Computed values

According to rMS-RPBEl, orthorhombic Co-Cu-Ni-Al compound Co4CuNiAl2 [Cmmm] (remark: doubtful: it includes the strain energy of another functional's geometry) has a formation energy per atom of -0.23 eV per atom.
According to PBEsol, In3Al2P2Sb3 [R3m] has a formation energy per atom of -0.13 eV per atom.
According to PBEsol, rhombohedral Ag3SeO3F3 [R3] has a formation energy per atom of -0.73 eV per atom.
At the r²SCAN level, monoclinic Co-Cu-Ni-Al compound Co2Cu3NiAl6 [Pm] shows a formation energy per atom of -0.42 eV per atom.
At the r²SCAN level, trigonal Pb4Hg2S5Se [P3m1] shows a formation energy per atom of -0.37 eV per atom.
At the r²SCAN level, rhombohedral Ru-Ir-Cu compound Ru3Ir2Cu2 [R-3m] shows a formation energy per atom of 0.14 eV per atom.
According to SevenNet-l3i5 (machine-learned potential), trigonal SnHg3STe3 [P3m1] has a formation energy per atom of -0.17 eV per atom.
At the r²SCAN level, tetragonal Nb-Rh-Ga-Bi compound Nb2Rh2GaBi [I-42d] shows a formation energy per atom of -0.43 eV per atom.
At the optB88-vdW level, trigonal HfZr3Sb2As2 [P3m1] (remark: doubtful: it includes the strain energy of another functional's geometry) shows a formation energy per atom of -0.93 eV per atom.
At the PBEsol level, Fe7Co2Al3 [Immm] (Immm order with 33% unlike pairs) shows a formation energy per atom of -0.25 eV per atom.
At the r²SCAN level, tetragonal Ti-Co-Pt-Al compound TiCoPtAl [P4_222] shows a formation energy per atom of -0.66 eV per atom.
According to MS-PBEl, Sr2In6Ge [P-3m1] has a formation energy per atom of -0.32 eV per atom.
At the rVV10 level, tetragonal LuFeC2 (lutetium iron carbide) [P4/nmm] shows a formation energy per atom of -0.27 eV per atom.
At the revTPSS level, trigonal AlBNSb [P3m1] (remark: doubtful: it includes the strain energy of another functional's geometry) shows a formation energy per atom of -0.03 eV per atom.
At the TM level, tetragonal NbRu5C4 (niobium ruthenium carbide) [P4/mmm] shows a formation energy per atom of 0.70 eV per atom.
According to PET-OMAD-S (machine-learned potential), orthorhombic La-Pd-Pb compound La3Pd4Pb4 [Immm] (remark: doubtful: it relaxed to a cell whose proportions differ from the given one's by over 8%) has a formation energy per atom of -0.62 eV per atom.